Simulation summary

crystal & space group & system & theory & size of cubic forces relative to harmonic forces in per cent for classical thermal motion & four-phonon percentage of the total scattering rate of heat-carrying phonons & coherences' conductivity κ_C as a percentage of total lattice thermal conductivity \\
\hline
TlCoPaS3 & Cmcm & evaluated at temperature T = 300 K & r2SCAN & 22 & 21 & 8 \\
ordered CaSe0.5S0.5 & P4/mmm & evaluated at temperature T = 600 K & r2SCAN & 22 & 19 & 3 \\
K2PbO3 & Cmc21 & evaluated at temperature T = 300 K & r2SCAN & 22 & 15 & 15 \\
Cs2P2S6 & Immm & evaluated at temperature T = 300 K & r²SCAN+rVV10 & 19 & 17 & 11 \\